DFT results

Within r2SCAN + Landauer transport, W at the Σ11 (332)[1-10] symmetric tilt grain boundary in bcc Mo (substituting for Mo, 4.3 solute atoms per nm²) (remark: this method missed its lab check on pure metals' clean boundaries; the solute hardly binds there; the solute's site lies off the boundary plane; may not be converged) is found to have a ΔγGB (specific resistance change from the clean GB) of 0.017 fΩ m², a specific resistance of 0.932 fΩ m², an average reflection probability R of 52.8 % and a specific Landauer conductance (per unit area) of 0.5673 ×10¹⁵ S/m².